BaCu<sub>3</sub>Rh<sub>4</sub>O<sub>12</sub> in Im-3, #204 by r²SCAN+U → electric field gradient asymmetry η at the rhodium nucleus 0.00, EFG tensor eigenvalue V<sub>zz</sub> for O 8.93 ×10²¹ V/m², electric field gradient asymmetry η at the oxygen nucleus 0.85, magnitude of e²qQ/h at the O site 5.53 MHz, maximum oxygen nuclear quadrupole resonance (NQR) frequency 1.50 MHz